First-principles data

* free-standing (011) slab of polar orthorhombic (Pca21) Hf₀.₅Zr₀.₅O₂ with 8 cation layers, polar axis c, Hf and Zr in alternate planes, with 1 × (O²⁻ added on the positive face and O²⁻ taken off on the negative face) per 37 Å² cell: r²SCAN+rVV10 (remark: not checked against measurements; it may have no barrier to the lower form; only metastable) effective coordination number in cation layer 7 (counted from the polarization's positive face) 6.3, effective coordination number in cation layer 8 (counted from the polarization's positive face) 4.8